## (101)-oriented α-cristobalite SiO2 with a single-silanol surface concentration of 4.9 × 10¹⁴ cm⁻², Si atom (in a molecule with no bond to the surface; bonded to 2 H and 2 N) of intact adsorbed SiH2(NHtBu)2, coverage 0.61 per nm²
HSE06 ΔSCF on r2SCAN+rVV10 geometries results
remark: its lab check passed, but had no case like this
silicon 2p3/2 ionisation energy referred to the adsorbate-free surface's vacuum level after calibration against a single measured line: 106.90 eV
Si 2p3/2 core-level shift with respect to the substrate line: -1.79 eV

## an isolated pair of neutral Ru and Ir atoms, lowest electronic state found, head-on collision, by centre-of-mass energy
scalar-relativistic MP2 results
remark: not checked against measurements; lacks spin-orbit coupling, which matters here
internuclear separation at closest approach for E = 30 eV: 1.382 angstrom
internuclear separation at closest approach for E = 100 eV: 1.170 angstrom

## amorphous In-Ga-Zn-O (In:Ga:Zn = 1:2:1), O atom (bonded to 3 Ga; 3.71 Å from the defect) at interstitial H (charge -1; as a hydroxyl; nearest metals Ga at 2.4 Å, Zn at 2.5 Å, Zn at 2.5 Å, In at 2.6 Å and Ga at 2.8 Å)
r²SCAN results
remark: such values missed their lab check; a learned potential made the glass; metals trap two of the electrons, and in HSE06 such forms are almost never as stable as charge +1
¹⁷O quadrupole coupling constant (C_Q): 5.22 MHz
EFG asymmetry parameter η: 0.28

## reaction Ru(C2H5)Cp(CO)2* → Ru(C2H5)(CO)2* + (Cp)* on Ru(0001)
r2SCAN+rVV10//rev-vdW-DF2 results
remark: the same calculation in rev-vdW-DF2 missed its lab check; DFT didn't follow the whole path
barrier height from the adsorbed reactant to the transition state: 0.60 eV
ETS − E(gas-phase reactant): -2.71 eV

## Al(CH3CH(CH3)O)Cl2* on Al-terminated γ-TiAl(110)
RPBE//rev-vdW-DF2 results
remark: the same calculation in rev-vdW-DF2 missed its lab check
Ead (negative = bound): -1.48 eV
E_form (ref. Al(s), CH4(g), H2O(g), HCl(g), H2(g)): -1.48 eV

## wurtzite AlN doped with 16.7% In on the cation sites, with the dopants aligned in continuous columns along the c axis, stress-free, Al40In8N48 cell, lowest unconstrained path found for polarization reversal in 48 formula units
HSE06 on r2SCAN+rVV10 geometries results
remark: not checked against measurements
ferroelectric switching barrier: 95.9 meV per formula unit

## amorphous In-Ga-Zn oxide (In:Ga:Zn = 1:3:6), O atom (bonded to 1 In and 2 Ga; to 1 In, 2 Ga and 1 Zn without the defect; 2.38 Å from the defect) at an O vacancy (charge +2; the missing O was bonded to 1 Ga and 3 Zn; nearest metals Zn at 2.1 Å, Zn at 2.4 Å, Ga at 2.5 Å, Ga at 2.9 Å and Zn at 3.2 Å)
r²SCAN results
remark: such values missed their lab check; a learned potential made the glass; the structure isn't a minimum in HSE06; includes a lasting rearrangement of the glass
¹⁷O quadrupole coupling constant (C_Q): 4.70 MHz
EFG asymmetry parameter η: 0.76

## pristine Ir(111), C atom (in CH3Ga; bonded to 3 H and Ga) of reacted GaMe3 (split into CH3Ga (on Ir) and 2 × CH3 (on Ir)), coverage 0.98 per nm²
RPBE ΔSCF on r2SCAN+rVV10 geometries results
remark: its lab check passed, but had no case like this; other products may be lower
carbon 1s electron binding energy below the Fermi level after calibration against a single experimental peak: 283.64 eV

## amorphous In-Zn-O with In:Zn = 1:2, Zn atom (bonded to 4 O and 1 H; to 5 O without the defect; 1.98 Å from the defect) at an O vacancy holding one H (charge -1; as H on metal; the missing O was bonded to 1 In and 2 Zn; nearest metals Zn at 1.8 Å, Zn at 2.0 Å, In at 2.2 Å, In at 3.2 Å and Zn at 3.3 Å)
LAK on r2SCAN geometries results
remark: such values missed their lab check; a learned potential made the glass; it may ionize in a larger cell; metals trap two of the electrons, and in HSE06 such forms are almost never as stable as charge +1
nuclear quadrupole coupling constant C_Q of ⁶⁷Zn: -10.2 MHz

## zinc-blende Si0.5Ge0.5, Co_Si, an ordered alloy, net spin 2 μB at charge -1 and 3 μB at charge -2
r²SCAN results
mass-weighted atomic displacement between the relaxed -1 and -2 charge states: 1.78 amu^½ Å
maximum atomic displacement between charge states -1 and -2: 0.07 angstrom

## EtNH2 adsorbed on Si(100)-(2×1), with one Cl on each dimer atom, coverage 0.85 per nm², intact
r2SCAN+rVV10 results
remark: not checked against measurements
energy of adsorption, negative when adsorption is favorable: -0.48 eV

## amorphous HfO2 film surface with an areal OH density of 6.7/nm², reaction O-H* + HfCp2Cl2 → O-Hf(C5H5)Cl2* + CpH (HfCp2Cl2 = dichlorobis(cyclopentadienyl)hafnium) at a full inhibitor layer of (dimethylamino)trimethylsilane (bound by SiMe3(NMe2) + H* → SiC3H9* + C2H7N; 2.5 per nm²), less one molecule per cell,, 1.19 nm² cell, gas at 10 Pa
transition-state theory on r2SCAN+rVV10 results
remark: not checked against measurements; from a constrained structure, not a true saddle; one patch of a glass that a learned potential made; other bonds change too; with estimated vibrations
log10 of the site-normalized net reaction rate in s⁻¹ at 150 °C, with competing channels neglected: -18.7
log10 of the site-normalized net reaction rate in s⁻¹ at 250 °C, with competing channels neglected: -15.5
log10 of the site-normalized net reaction rate in s⁻¹ at 350 °C, with competing channels neglected: -13.4

## Rh(CH2CHCH2)(CO)2* → Rh(CH2CHCH2)(CO)* + CO* step on Si-terminated RhSi(011), MnP prototype, with b < a < c
optB88-vdW//rev-vdW-DF2 results
remark: this method puts whole depositions too far uphill
ΔrE for separately adsorbed species: -0.30 eV

## Zr2Si (#140)
optB88-vdW//rev-vdW-DF2 results
remark: not checked against measurements
formation free energy at 200 °C including harmonic vibrational contributions: -0.709 eV per atom
formation free energy at 300 °C including harmonic vibrational contributions: -0.704 eV per atom
formation free energy at 400 °C including harmonic vibrational contributions: -0.699 eV per atom

## reaction MoF5* + SiH3* → MoF4* + SiH3F* on Si-terminated hexagonal MoSi2(10-11)
optB88-vdW//rev-vdW-DF2 results
remark: the same calculation in rev-vdW-DF2 missed its lab check; the surface itself rearranges; the barrier may be too low, as DFT didn't follow the whole path
activation energy Ea (reference: reactants adsorbed separately): 0.91 eV

## germanium-doped R3m InGaZnO4 with a dopant concentration of 3.1×10²¹ cm⁻³ (25% of the gallium sites), crystal with Ga and Zn in separate layers, periodic array of neutral dopants, at the undoped r2SCAN lattice, no spin-orbit coupling
HSE06 on r2SCAN geometries results
remark: not checked against measurements
Fermi level referenced to the CBM in the charged, jellium-compensated undoped cell with as many conduction electrons: 2.116 eV

## polar orthorhombic (Pca21) ZrO2 with Mg on 9.38% of the cation sites and compensating vacancies on 4.69% of the O sites, stress-free, one quasi-random Zr29Mg3O61 cell, single domain, axis 1 the long one and 3 along the polarization as counted from fluorite
PBEsol results
remark: not checked against measurements; a more distorted form of the stress-free polar phase is lower
piezoelectric modulus d31: 2.6 pm/V
piezoelectric modulus d32: -3.1 pm/V
piezoelectric modulus d15: 2.9 pm/V
piezoelectric modulus d24: 17.0 pm/V

## V–Ba pair (neutral atoms, isolated), lowest electronic state found, classical scattering by the repulsive part of the potential, by centre-of-mass energy
scalar-relativistic CCSD(T) results
remark: not checked against measurements; less sure, as one determinant describes the pair poorly
momentum-transfer cross section at 100 eV: 4.63 Å²
momentum-transfer cross section at 300 eV: 2.86 Å²
momentum-transfer cross section at 1000 eV: 1.49 Å²
momentum-transfer cross section at 3000 eV: 0.776 Å²

## reaction HfOBr(g) + e⁻ → HfBr⁺(g) + O(g) + 2e⁻
B2GP-PLYP-D3(BJ)//ωB97X-D3(BJ) results
remark: not checked against measurements
thermochemical threshold Eth(0 K): 14.61 eV

## initially adsorbate-free monoclinic ZrO2(-111) after uptake of 0.8 HBr per nm², 1.33 nm² cell
r2SCAN+rVV10 results
number of cleaved back bonds in the supercell: 0.0

## gas-phase reaction ZrCp(NMe2)3 + H2O → Zr(NMe2)3(OH) + CpH
ωB97M(2)//PBE0-D3(BJ) results
remark: not checked against measurements; the barrier from the reactants' complex may be much higher
single-step enthalpy barrier at 298 K from separated reactants: 82.9 kJ mol⁻¹

## amorphous In-Zn oxide (In:Zn = 1:3), In atom (bonded to 5 O and 1 H; to 6 O without the defect; 1.99 Å from the defect) at an O vacancy holding two H (charge 0; as two H on metals; the missing O was bonded to 1 In and 3 Zn; nearest metals Zn at 1.9 Å, Zn at 2.1 Å, Zn at 2.2 Å, In at 2.3 Å and Zn at 3.0 Å)
r²SCAN results
remark: not checked against measurements; a learned potential made the glass; with the core hole its sign may differ
In 1s binding energy shift without final-state effects, relative to the In average in the defect-free film: -0.01 eV
defect-induced initial-state shift in the In 1s binding energy of the same atom: 0.10 eV

## a-Si3N4 with 4.3 NH2/nm² and 4.3 NH/nm², reaction N-H* + Ru(tmm)(CO)3 → N-Ru(CO)3(tmm·H)* (Ru(tmm)(CO)3 = tricarbonyl(trimethylenemethane)ruthenium) at a full inhibitor layer of butylamine (bound by BuNH2 → C4H11N*; 1.7 per nm²), 1.16 nm² cell, gas at 10 Pa
transition-state theory on HSE06-D3(BJ)//r2SCAN+rVV10 results
remark: not checked against measurements; a higher saddle may lie on the way; an unconfirmed saddle; its edge-sharing tetrahedra may be unusually reactive; one patch of a glass that a learned potential made; other bonds change too; the slab has a lower form; with estimated vibrations
base-10 logarithm of the reverse rate coefficient in s⁻¹ at 250 °C: -1.7

## Si4O5N2 (amorphous), one HCl molecule, at one cell's lowest site, centred 3.09 Å from the nearest atom of the undisturbed glass, closest contact H to O 1.89 Å
r2SCAN+rVV10 results
remark: not checked against measurements; a learned potential made the glass; for the intact gas, which may also react with the glass
E(host + dissolved gas) − E(host) − E(free gas): -0.49 eV
zero-point vibrational energy (ZPVE) correction to the solution energy: 0.05 eV

## IrTe2 (#5), r2SCAN structure, axes b < a < c
r2SCAN with spin–orbit coupling results
remark: without dispersion, so weakly bound layers or chains may lie too far apart
mean Fermi velocity vF: 5.11 ×10⁵ m/s

## a-InGaZnO4 at a low density of 4.75 g/cm³, Ga atom (bonded to 4 O at 1.81 to 1.90 Å), defect-free, quenched sample 2
LAK on r2SCAN geometries results
remark: such values missed their lab check; a learned potential made the glass
quadrupole interaction constant C_Q of the ⁷¹Ga nucleus: 16.4 MHz

## amorphous In-Ga-Zn oxide (In:Ga:Zn = 3:1:1), O atom (bonded to 1 In and 2 Zn; 2.95 Å from the defect) at interstitial H (charge +1; as a hydroxyl; nearest metals In at 2.6 Å, In at 2.6 Å, In at 3.0 Å, Ga at 3.2 Å and In at 3.8 Å)
LAK on r2SCAN geometries results
remark: such values missed their lab check; a learned potential made the glass; the sign means little, as η is near 1
¹⁷O quadrupole coupling constant (C_Q): 3.60 MHz

## reaction SiH3Cl* → SiH3* + Cl* on Si-terminated NiSi2(111) precovered with 3.3 (EtCp) per nm², 1.54 nm² cell
rev-vdW-DF2 results
remark: this method missed its lab check on clean surfaces' barriers; the layer has a lower arrangement that the search missed; the barrier may be too high, as the path starts above the reactants' lowest state; the surface itself rearranges; the search may have missed a lower arrangement of the layer
barrier height from the adsorbed reactant to the transition state: 1.48 eV
ETS − E(gas-phase reactant): 1.15 eV

## C₃≡Si• defect near the nitrided SiO2/4H-SiC interface on the (0001) and (000-1) faces, 0.7 Å into the 4H-SiC from interface 1, the Si face, (0001), of 4H-SiC against nitrided SiO2, total charge 0, reaction: Si• + H2 → Si-H + H
HSE06 results
remark: one path at one site in one model; this method missed its lab check
forward barrier height: 0.61 eV

## amorphous Ga-Zn-O with Ga:Zn = 1:1, O atom (bonded to 3 Ga at 1.84 to 1.96 Å), defect-free, quenched sample 2
HSE06 on r2SCAN geometries results
remark: such values missed their lab check; a learned potential made the glass
¹⁷O quadrupole coupling constant (C_Q): 4.00 MHz

## the gas-phase abstraction IrH(CO)4 + H → Ir(CO)4 + H2
r2SCAN-D4//ωB97X-D3(BJ) results
remark: the same calculation in ωB97M-V missed its lab check on activation energies; strong spin-orbit coupling is left out
H(TS) − H(separated reactants) at 298 K on the doublet (S = 1/2) surface: -14.1 kJ mol⁻¹

## monoclinic P21/c Hf0.5Zr0.5O2 with uncompensated V_O on 3.12% of the O sites, clamped to the polar phase's (111) plane at +2% biaxial strain, in its own lowest orientation, one quasi-random Hf16Zr16O62 cell
r2SCAN+rVV10 results
crystal volume per cation-sublattice site: 33.42 Å3
half the trace of the in-plane stress tensor (tensile positive): -1.9 GPa